Crystal, Method, Hf-N bond length in the transition state (breaking bond) [Å], Modulus of the imaginary harmonic frequency of the transition structure on a rigid slab [cm-1], "Q_ads^TS (Bader, net) [e]", E_ZPE(TS) − E_ZPE(IS) [eV]
splitting of Hf(NH2)Cl* into HfCl* + NH2* on the mixed hafnium/nitrogen-terminated HfN(100) surface, rev-vdW-DF2, 3.23, 132, -0.66, -0.01